- Fr3Ce(PO4)2 (space group P-3m1): r2SCAN+U EFG V_zz (P) -1.89 ×10²¹ V/m², phosphorus electric field gradient (EFG) asymmetry parameter 0.00